compound, space group, functional, remark, enthalpy of mixing ΔH_mix from the P4/mmm end members CsI₂F and CsBr₂F [meV per atom]
Cs₂I₃BrF₂, I4mm, PBEsol+D3(BJ), doubtful: it includes the strain energy of another functional's geometry, -13.03